Computed values

We ran HISS on the Ga_Al substitutional defect near the Al2O3/GaN(0001) interface (1.7 Å into amorphous Al2O3 from interface 1 (Ga face, (0001), of GaN), site bonded to 5 O) (remark: one site in one model; shallow levels aren't counted; includes a wider rearrangement of the stack) and found that its lowest-energy charge state over the entire GaN bandgap is 0.00 e.